* NaZnFe2(PO4)3 in P212121: r2SCAN+U O 2p PDOS per atom integrated over occupied states 5.1, band center ε_2p − E_VBM of occupied O states -2.83 eV
* C₁₄H₁₄CdO₈ in P1̄, No. 2: r2SCAN+rVV10 Cd 4d PDOS per atom integrated over occupied states 10, band center ε_4d − E_VBM of occupied Cd states -7.20 eV, H 1s PDOS per atom integrated over occupied states 0.6, band center ε_1s − E_VBM of occupied H states -6.48 eV, C 2p PDOS per atom integrated over occupied states 2.6, band center ε_2p − E_VBM of occupied C states -5.41 eV
* HfRh₅As in P4/mmm, No. 123: r2SCAN meta-GGA As 4p PDOS per atom integrated over occupied states 3.4, occupied As 4p band center relative to the Fermi level -4.93 eV
* Sc2Pd3In5 in Cmc21: r2SCAN meta-GGA In 5p PDOS per atom integrated over occupied states 2.2, occupied In 5p band center relative to the Fermi level -3.05 eV
* Sc₃Zn₇Ga₄ in C2/m, No. 12: r2SCAN meta-GGA Sc 3d PDOS per atom integrated over occupied states 2.1, occupied Sc 3d band center relative to the Fermi level -1.93 eV, Zn 3d PDOS per atom integrated over occupied states 9.9, occupied Zn 3d band center relative to the Fermi level -7.84 eV, Ga 4s PDOS per atom integrated over occupied states 1.4, occupied Ga 4s band center relative to the Fermi level -7.02 eV
* SrRh₄B₄ in P4₂/n, No. 86: r2SCAN meta-GGA Rh 4d PDOS per atom integrated over occupied states 8.2, occupied Rh 4d band center relative to the Fermi level -3.43 eV, B 2p PDOS per atom integrated over occupied states 2.4, occupied B 2p band center relative to the Fermi level -4.37 eV
* Na₂BO₂(OH) in Pnma, No. 62: r2SCAN meta-GGA H 1s PDOS per atom integrated over occupied states 0.4, band center ε_1s − E_VBM of occupied H states -6.79 eV, B 2p PDOS per atom integrated over occupied states 1.1, band center ε_2p − E_VBM of occupied B states -3.97 eV, O 2p PDOS per atom integrated over occupied states 5.1, band center ε_2p − E_VBM of occupied O states -2.52 eV
* VCrInC in P-3m1: r2SCAN meta-GGA V 3d PDOS per atom integrated over occupied states 3.9, occupied V 3d band center relative to the Fermi level -2.46 eV, Cr 3d PDOS per atom integrated over occupied states 4.9, occupied Cr 3d band center relative to the Fermi level -2.52 eV, In 5s PDOS per atom integrated over occupied states 1.1, occupied In 5s band center relative to the Fermi level -5.95 eV
* C₁₄H₁₀F₂N₂O₂ in P2₁/c, No. 14: r2SCAN+rVV10 N 2p PDOS per atom integrated over occupied states 3.6, band center ε_2p − E_VBM of occupied N states -6.42 eV, F 2p PDOS per atom integrated over occupied states 5.3, band center ε_2p − E_VBM of occupied F states -6.16 eV
* ordered Ba₀.₂Ca₀.₈Ag in P4/mmm, No. 123: r2SCAN meta-GGA Ba 5p PDOS per atom integrated over occupied states 6.0, occupied Ba 5p band center relative to the Fermi level -14.30 eV, Ag 4d PDOS per atom integrated over occupied states 9.9, occupied Ag 4d band center relative to the Fermi level -5.01 eV
* LaAg₈Te₆ in R3̄, No. 148: r2SCAN+rVV10 Ag 4d PDOS per atom integrated over occupied states 9.9, occupied Ag 4d band center relative to the Fermi level -4.20 eV, La 5d PDOS per atom integrated over occupied states 2.1, La 4f PDOS per atom integrated over occupied states 0.2, occupied La 4f band center relative to the Fermi level -1.06 eV, Te 5s PDOS per atom integrated over occupied states 1.8
* NpAmO₃ in Pnma, No. 62: r2SCAN+U Np 6d PDOS per atom integrated over occupied states 1.4, band center ε_6d − E_VBM of occupied Np states -5.64 eV, Np 5f PDOS per atom integrated over occupied states 3.8, band center ε_5f − E_VBM of occupied Np states -2.24 eV, Am 6d PDOS per atom integrated over occupied states 1.0, band center ε_6d − E_VBM of occupied Am states -5.07 eV